With HISS, we obtain for a regular C-C bond near the interface of SiO2 on the polar faces of 4H-SiC (model 4) (1.1 Å into the 4H-SiC from interface 1, the Si face, (0001), of 4H-SiC against SiO2) (remark: one site in one model; shallow levels aren't counted) a thermodynamically stable charge state over the entire 4H-SiC band gap of 0.00 e.